DFT results

According to LAK on r2SCAN geometries, an O atom (bonded to 1 In and 2 Ga; 2.30 Å from the defect) at interstitial H (charge -1; as H on metal; nearest metals Ga at 1.7 Å, Zn at 1.9 Å, Ga at 2.4 Å, Ga at 2.6 Å and Ga at 3.2 Å) in amorphous InGaZnO4 quenched at 3 K/ps (remark: such values missed their lab check; a learned potential made the glass; usually not the lowest form at this charge) has a ¹⁷O C_Q of 4.12 MHz.
At the HSE06 on r2SCAN geometries level, an O atom (bonded to 2 In and 1 Ga; 2.71 Å from the defect) at an O vacancy holding one H (charge +1; as H on metal; the missing O was bonded to 2 In, 1 Ga and 1 Zn; nearest metals Ga at 2.0 Å, Zn at 2.2 Å, In at 2.4 Å, In at 2.6 Å and In at 2.8 Å) in a-In–Ga–Zn–O with cation ratio In:Ga:Zn = 4:1:1 (remark: such values missed their lab check; a learned potential made the glass) shows a ¹⁷O C_Q of 5.26 MHz.